{"compound": "Th2N2S", "space_group": "#164", "method": "r²SCAN", "net magnetization [μB/atom]": 0.0}
{"compound": "ZrScF7", "space_group": "#65", "method": "r²SCAN", "net magnetization [μB/atom]": 0.0}
{"compound": "Y2GeI2", "space_group": "#166", "method": "optB86b-vdW", "net magnetization [μB/atom]": 0.0}
{"compound": "InSI", "space_group": "#14", "method": "r²SCAN+rVV10", "net magnetization [μB/atom]": 0.0}
{"compound": "Pb3Ca", "space_group": "#221", "method": "PBE", "net magnetization [μB/atom]": 0.0}
{"compound": "CuSe", "space_group": "#164", "method": "PBE", "net magnetization [μB/atom]": 0.0}
{"compound": "Ba2ZnCl6", "space_group": "P21", "method": "r²SCAN", "net magnetization [μB/atom]": 0.0}
{"compound": "RuAcSb2", "space_group": "#129", "method": "r²SCAN", "net magnetization [μB/atom]": 0.0}
{"compound": "Al2BaSe4", "space_group": "#66", "method": "r²SCAN", "net magnetization [μB/atom]": 0.0}
{"compound": "Cs2SiTe3", "space_group": "#12", "method": "r²SCAN", "net magnetization [μB/atom]": 0.0}
{"compound": "InPtTi", "space_group": "#216", "method": "r²SCAN+rVV10", "net magnetization [μB/atom]": 0.3}
{"compound": "HfRb2TeO6", "space_group": "#225", "method": "r²SCAN", "net magnetization [μB/atom]": 0.0}
{"compound": "TaNa3O4", "space_group": "#13", "method": "r²SCAN", "net magnetization [μB/atom]": 0.0}
{"compound": "TmTe3", "space_group": "#63", "method": "rev-vdW-DF2", "remark": "4f moments left out", "net magnetization [μB/atom]": 0.0}
{"compound": "Pt3LaB2", "space_group": "#191", "method": "r²SCAN", "net magnetization [μB/atom]": 0.0}
{"compound": "CaLaRu2Ga2", "space_group": "P4mm", "method": "r²SCAN", "net magnetization [μB/atom]": 0.0}
{"compound": "BiTlCl6", "space_group": "#146", "method": "optB86b-vdW", "net magnetization [μB/atom]": 0.0}
{"compound": "TiCrO5", "space_group": "#9", "method": "r²SCAN+rVV10", "net magnetization [μB/atom]": 0.0}
{"compound": "Ta7Mo2In", "space_group": "P4/nmm", "method": "r²SCAN+rVV10", "net magnetization [μB/atom]": 0.0}
{"compound": "Ga4Ni3", "space_group": "#123", "method": "PBE", "net magnetization [μB/atom]": 0.0}
{"compound": "SnF3", "space_group": "#148", "method": "r²SCAN", "net magnetization [μB/atom]": 0.0}
{"compound": "LiFeP", "space_group": "P4/nmm", "method": "r²SCAN", "net magnetization [μB/atom]": 0.0}
{"compound": "PdSr2BaO5", "space_group": "#71", "method": "r²SCAN", "net magnetization [μB/atom]": 0.0}
{"compound": "SnNa2Cl6", "space_group": "#146", "method": "r²SCAN", "net magnetization [μB/atom]": 0.0}
{"compound": "Mo5SiB2", "space_group": "I4/mcm", "method": "r²SCAN+rVV10", "net magnetization [μB/atom]": 0.0}
{"compound": "BeZnS2", "space_group": "#26", "method": "r²SCAN", "net magnetization [μB/atom]": 0.0}
{"compound": "half-Heusler PtHfGe", "method": "r²SCAN+rVV10", "net magnetization [μB/atom]": 0.0}
{"compound": "HgZr2H2", "space_group": "#139", "method": "r²SCAN+rVV10", "net magnetization [μB/atom]": 0.0}
{"compound": "ThCs2Cl6", "space_group": "#225", "method": "r²SCAN+rVV10", "net magnetization [μB/atom]": 0.0}
{"compound": "NaLiCl2", "space_group": "R-3m", "method": "r²SCAN", "net magnetization [μB/atom]": 0.0}
{"compound": "Ti5Te2S2", "space_group": "C2/m", "method": "r²SCAN+rVV10", "net magnetization [μB/atom]": 0.0}
{"compound": "Ru2Ir2B", "space_group": "P63/mmc", "method": "r²SCAN", "net magnetization [μB/atom]": 0.0}